First-principles data

PdAl6Si2 in P-62m, #189 by r²SCAN => absorption of a small sphere in water (400 to 700 nm) 6.3 μm²/μm³, absorption of a small sphere in water (700 to 1350 nm) 2.8 μm²/μm³
Rh2HfAl in Fm-3m, #225 by r²SCAN => absorption of a small sphere in water (400 to 700 nm) 13 μm²/μm³, absorption of a small sphere in water (700 to 1350 nm) 6.5 μm²/μm³
SrMg2Cu2 in C2/m by r²SCAN => absorption of a small sphere in water (400 to 700 nm) 33 μm²/μm³, absorption of a small sphere in water (700 to 1350 nm) 3.4 μm²/μm³
Ag2F3 in R-3c, #167 by r²SCAN => absorption of a small sphere in water (400 to 700 nm) 6.7 μm²/μm³, absorption of a small sphere in water (700 to 1350 nm) 28 μm²/μm³
CoSn2 in C2/m, #12 by r²SCAN => absorption of a small sphere in water (400 to 700 nm) 11 μm²/μm³, absorption of a small sphere in water (700 to 1350 nm) 5.0 μm²/μm³
YHfRh in Pnma by r²SCAN => absorption of a small sphere in water (400 to 700 nm) 14 μm²/μm³, absorption of a small sphere in water (700 to 1350 nm) 6.6 μm²/μm³
NbMnP in P-62m, #189 by r²SCAN => absorption of a small sphere in water (400 to 700 nm) 13 μm²/μm³, absorption of a small sphere in water (700 to 1350 nm) 4.1 μm²/μm³
Ti2MnIr2AgAl2 in P-4m2 by r²SCAN => absorption of a small sphere in water (400 to 700 nm) 9.0 μm²/μm³, absorption of a small sphere in water (700 to 1350 nm) 4.1 μm²/μm³
BaPd2InGa in P4/nmm, #129 by r²SCAN => absorption of a small sphere in water (400 to 700 nm) 33 μm²/μm³, absorption of a small sphere in water (700 to 1350 nm) 4.6 μm²/μm³
KPdSb2 in R3m, #160 by r2SCAN+rVV10 => absorption of a small sphere in water (400 to 700 nm) 19 μm²/μm³, absorption of a small sphere in water (700 to 1350 nm) 6.3 μm²/μm³
LiCaGe in Pnma, #62 by r²SCAN => absorption of a small sphere in water (400 to 700 nm) 20 μm²/μm³, absorption of a small sphere in water (700 to 1350 nm) 13 μm²/μm³
Pt2ScO6 in P-31m, #162 by r²SCAN => absorption of a small sphere in water (400 to 700 nm) 4.0 μm²/μm³, absorption of a small sphere in water (700 to 1350 nm) 4.6 μm²/μm³